DFT results

When C on N's site in h-BN [P63/mmc] (at the measured lattice, charge 0, spin 1/2, about D3h symmetry, nucleus: B with 3 N at 1.45 Å, 3.32 Å from the atom with the most spin, mean of 2 alike) is calculated with r2SCAN on HSE06 geometries (remark: in a test radical the isotropic part was over 25% off the all-electron value), the isotropic ¹¹B hyperfine coupling a is 0.48 MHz and the axial ¹¹B hyperfine coupling b (A∥ = a + 2b) is 0.54 MHz. When a pair made of a B substitutional on Si and H at an interstitial site (B_Si–H_i) in alpha-quartz SiO2 [P3221, No. 154] (charge -1, spin 1/2, about C1 symmetry, nucleus: B with 4 O at 1.46 to 1.47 Å, part of the defect, 2.69 Å from the atom with the most spin) is calculated with DD-PBE0 on HSE06 geometries (remark: this charge is never the stable one), the isotropic ¹¹B hyperfine coupling a is -0.88 MHz, the axial ¹¹B hyperfine coupling b (A∥ = a + 2b) is 1.12 MHz, the quadrupole coupling eQVzz/h of ¹¹B is 0.14 MHz and the net spin on the atom (in its Voronoi cell) is 0.000 electrons. When a pair made of a B substitutional on Si and a B substitutional on Si (B_Si–B_Si) in beta-Si3N4 [P63/m, No. 176] (charge -1, spin 1/2, about Cs symmetry, nucleus: B with 4 N at 1.59 to 1.71 Å, part of the defect, 1.71 Å from the atom with the most spin) is calculated with HSE06 (remark: in a test radical the isotropic part was over 25% off the all-electron value), the isotropic ¹¹B hyperfine coupling a is -18.1 MHz and the axial ¹¹B hyperfine coupling b (A∥ = a + 2b) is 1.93 MHz.